Calculated properties

## amorphous SiO2 surface with 4.1 F atoms per nm², reaction RuO4 → RuO4* (with its Ru=O added across a bond of the surface's Si, which opens), cell footprint 1.45 nm²
optB88-vdW//r²SCAN+rVV10 results
remark: r2SCAN+rVV10 missed its lab check on barriers; a higher saddle may lie on the way; an unconfirmed saddle; one patch of a glass that a learned potential made; the slab has a lower form
activation energy Ea referenced to the adsorbed state: 1.08 eV
TS energy relative to separated reactants: 0.48 eV